Simulation summary

Within LDA, CuHg₂AlS₄ [I4̄2m] is found to have a formation energy of -0.60 eV per atom.
Si₃Sb₄ [Fd3̄m] was studied in MS1, where its formation energy equals 0.49 eV per atom.
Within PET-OMAD-S (machine-learned potential), MgCdHgSe3 [P-4m2] is found to have a formation energy of -0.65 eV per atom.
HfSnO4 [Pnc2] was studied in LDA (remark: doubtful: it includes the strain energy of another functional's geometry), where its formation energy equals -3.00 eV per atom.
Within MACE-MPA-0 (machine-learned potential), CaZnPN [P4/nmm] is found to have a formation energy of -0.65 eV per atom.
Sr₂CuInO₃Se [P4/nmm] was studied in r2SCAN+D3(BJ) (remark: doubtful: it includes the strain energy of another functional's geometry), where its formation energy equals -2.10 eV per atom.
Within PET-OMat-S (machine-learned potential), Al₃InPAs₃ [Cm] is found to have a formation energy of -0.16 eV per atom.
Within WC, InZrCu₄ [F4̄3m] is found to have a formation energy of -0.16 eV per atom.
Within PBEsol, Mg₂GeO₄ (magnesium orthogermanate) [Fddd] is found to have a formation energy of -2.34 eV per atom.
YInGa₂N₄ [I4̄] was studied in PET-OMat-S (machine-learned potential), where its formation energy equals -0.57 eV per atom.
Cu₂Al₂S₂TeSe [P1] was studied in PET-OMAD-S (machine-learned potential), where its formation energy equals -0.61 eV per atom.
K3SbS2Se2 [Fmm2] was studied in r2SCAN, where its formation energy equals -1.06 eV per atom.
NbZrMo₄ [F4̄3m] was studied in MS2, where its formation energy equals -0.01 eV per atom.
RuPt₂Ag [P4/mmm] was studied in LDA (remark: doubtful: it includes the strain energy of another functional's geometry), where its formation energy equals 0.04 eV per atom.
Within r2SCAN, Co₂GeS₄ [I4̄2m] is found to have a formation energy of -0.50 eV per atom.
CsRbV₂As₄ [F4̄3m] was studied in LAK (remark: doubtful: it includes the strain energy of another functional's geometry), where its formation energy equals -0.31 eV per atom.
Within PET-MAD-S 1.6 (machine-learned potential), Hf₂GaC [R3̄m] is found to have a formation energy of -0.85 eV per atom.
Within r2SCAN, Pd₄CuIn₃ [P4/mmm] is found to have a formation energy of -0.47 eV per atom.
Within TM, LuPd₂Ag [P4/mmm] is found to have a formation energy of -0.68 eV per atom.
B4N3P [Cm] was studied in PBEsol, where its formation energy equals -0.71 eV per atom.
Within HSE06, CaMgPt₂Al [I4̄m2] is found to have a formation energy of -0.97 eV per atom.
LuCuSe2 [R-3m] was studied in HSE06, where its formation energy equals -1.33 eV per atom.
Within PBEsol+D3, NaSnP [R3m] is found to have a formation energy of -0.30 eV per atom.
InGaPSb [P3m1] was studied in r2SCAN, where its formation energy equals -0.30 eV per atom.